First-principles data

- rhombohedral B2SbAs [R3m]: r2SCAN calculated widest gap near the Fermi level 0.802 eV, calculated gap between filled and empty levels 0.802 eV
- rhombohedral InGa2AlAs4 [R3m]: r2SCAN lattice constant a 4.085 Å, lattice constant c 80.34 Å